Computed values

At the r2SCAN+SOC level, orthorhombic Hf$_2$Ag$_7$Au in Amm2, orthorhombic (remark: doubtful: it includes the strain energy of another functional's geometry) shows an enthalpy of mixing ΔH$_{mix}$ from the I4/mmm end members HfAu$_4$ and HfAg$_4$ of 15.74 meV/atom.